amorphous In-Zn-O with In:Zn = 2:1, O atom (neighbours Zn at 2.07 Å (which has 4 O), In at 2.12 Å (4 O), In at 2.17 Å (6 O), In at 2.24 Å (6 O)), non-defective cell, melt-quench realization 1, spectrum broadened by 1 eV, photon energies calibrated using the experimental ZnO peak / LAK with a full core hole on r2SCAN geometries (remark: such values missed their lab check; a learned potential made the glass) / O K-edge absorption onset at a cross section of 0.25 Mb: 531.73 eV / spectral centroid E_c of the oxygen K-edge absorption in the range 528 to 548 eV: 538.21 eV / O K-edge XAS peak position (1st of 3 peaks): 534.3 eV / absorption peak position E_peak at the O K edge (peak 2 of 3): 537.8 eV / energy position of peak 3 of 3 in the O K-edge absorption spectrum: 544.4 eV
a-InGaZnO (In:Ga:Zn = 3:1:2), O atom (neighbours Ga at 1.84 Å (which has 4 O), Zn at 1.95 Å (4 O), Ga at 1.96 Å (5 O); 2.96 Å from the defect) at an O vacancy (charge 0; the missing O was bonded to 1 In, 1 Ga and 2 Zn; nearest metals In at 1.4 Å, Zn at 1.8 Å, Zn at 2.6 Å, Ga at 3.0 Å and Ga at 3.6 Å), broadening of 1 eV, energy axis shifted so the ZnO peak matches experiment / r2SCAN with a full core hole (remark: such values missed their lab check; a learned potential made the glass) / O K-edge absorption onset at a cross section of 0.25 Mb: 532.25 eV / spectral centroid E_c of the oxygen K-edge absorption in the range 528 to 548 eV: 538.61 eV / O K-edge XAS peak position (1st of 2 peaks): 534.7 eV / absorption peak position E_peak at the O K edge (peak 2 of 2): 537.8 eV
amorphous Ga-Zn oxide (Ga:Zn = 2:1), O atom (neighbours Ga at 1.81 Å (which has 4 O), Zn at 1.91 Å (4 O), Zn at 1.94 Å (4 O)), defect-free, quenched sample 1, 1 eV broadening, energy scale calibrated to ZnO's measured peak / LAK with a full core hole on r2SCAN geometries (remark: such values missed their lab check; a learned potential made the glass) / O K-edge absorption onset at a cross section of 0.25 Mb: 532.30 eV / spectral centroid E_c of the oxygen K-edge absorption in the range 528 to 548 eV: 538.61 eV / O K-edge XAS peak position (1st of 3 peaks): 534.7 eV / absorption peak position E_peak at the O K edge (peak 2 of 3): 536.8 eV / energy position of peak 3 of 3 in the O K-edge absorption spectrum: 545.9 eV
a-InGaZnO4 (low density, 5.24 g/cc), O atom (neighbours Ga at 1.86 Å (which has 4 O), Ga at 1.90 Å (4 O), Zn at 2.03 Å (4 O), Zn at 2.27 Å (4 O)), non-defective cell, melt-quench realization 7, spectrum broadened by 1 eV, photon energies calibrated using the experimental ZnO peak / r2SCAN with a full core hole (remark: such values missed their lab check; a learned potential made the glass) / O K-edge absorption onset at a cross section of 0.25 Mb: 533.02 eV / spectral centroid E_c of the oxygen K-edge absorption in the range 528 to 548 eV: 538.60 eV / O K-edge XAS peak position (1st of 3 peaks): 535.4 eV / absorption peak position E_peak at the O K edge (peak 2 of 3): 538.2 eV / energy position of peak 3 of 3 in the O K-edge absorption spectrum: 546.5 eV
amorphous Ga-Zn oxide (Ga:Zn = 5:1), O atom (of a hydroxyl; neighbours Ga at 1.92 Å (which has 4 O), Ga at 1.95 Å (5 O); H at 0.993 Å; 0.99 Å from the defect) at interstitial H (charge +1; as a hydroxyl; nearest metals Ga at 2.3 Å, Ga at 2.4 Å, Ga at 2.7 Å, Ga at 2.9 Å and Ga at 3.0 Å), 1 eV broadening, energy scale calibrated to ZnO's measured peak / r2SCAN with half a core hole (remark: such values missed their lab check; a learned potential made the glass) / O K-edge absorption onset at a cross section of 0.25 Mb: 534.28 eV / spectral centroid E_c of the oxygen K-edge absorption in the range 528 to 548 eV: 540.40 eV / O K-edge XAS peak position (1st of 3 peaks): 535.9 eV / absorption peak position E_peak at the O K edge (peak 2 of 3): 539.5 eV / energy position of peak 3 of 3 in the O K-edge absorption spectrum: 542.2 eV
amorphous In-Zn oxide (In:Zn = 1:3), O atom (neighbours Zn at 1.91 Å (which has 3 O), In at 2.11 Å (6 O), Zn at 2.13 Å (4 O), Zn at 2.18 Å (4 O); 2.73 Å from the defect) at an O vacancy (charge +2; the missing O was bonded to 4 Zn; nearest metals Zn at 1.5 Å, Zn at 1.9 Å, Zn at 2.8 Å, Zn at 2.9 Å and Zn at 3.0 Å), 1 eV broadening, energy scale calibrated to ZnO's measured peak / r2SCAN with a full core hole (remark: such values missed their lab check; a learned potential made the glass; includes a lasting rearrangement of the glass) / O K-edge absorption onset at a cross section of 0.25 Mb: 531.79 eV / spectral centroid E_c of the oxygen K-edge absorption in the range 528 to 548 eV: 538.13 eV / O K-edge XAS peak position (1st of 2 peaks): 534.2 eV / absorption peak position E_peak at the O K edge (peak 2 of 2): 545.3 eV
a-InGaZnO (In:Ga:Zn = 2:1:3), O atom (neighbours Zn at 1.86 Å (which has 3 O), In at 2.15 Å (6 O), In at 2.17 Å (6 O), In at 2.31 Å (5 O); 2.54 Å from the defect) at an O vacancy (charge 0; the missing O was bonded to 2 In, 1 Ga and 1 Zn; nearest metals Ga at 1.7 Å, In at 2.1 Å, In at 2.4 Å, Zn at 2.7 Å and Zn at 2.9 Å), broadening of 1 eV, energy axis shifted so the ZnO peak matches experiment / r2SCAN with half a core hole (remark: such values missed their lab check; a learned potential made the glass; it may ionize in a larger cell) / O K-edge absorption onset at a cross section of 0.25 Mb: 531.49 eV / spectral centroid E_c of the oxygen K-edge absorption in the range 528 to 548 eV: 538.65 eV / O K-edge XAS peak position (1st of 3 peaks): 534.0 eV / absorption peak position E_peak at the O K edge (peak 2 of 3): 536.8 eV / energy position of peak 3 of 3 in the O K-edge absorption spectrum: 541.3 eV
amorphous In-Ga-Zn oxide (In:Ga:Zn = 5:1:6), O atom (neighbours Zn at 2.00 Å (which has 4 O), Zn at 2.01 Å (4 O), In at 2.14 Å (6 O), In at 2.34 Å (6 O)), defect-free, quenched sample 6, 1 eV broadening, energy scale calibrated to ZnO's measured peak / r2SCAN with a full core hole (remark: such values missed their lab check; a learned potential made the glass) / O K-edge absorption onset at a cross section of 0.25 Mb: 531.89 eV / spectral centroid E_c of the oxygen K-edge absorption in the range 528 to 548 eV: 538.16 eV / O K-edge XAS peak position (1st of 2 peaks): 533.6 eV / absorption peak position E_peak at the O K edge (peak 2 of 2): 537.5 eV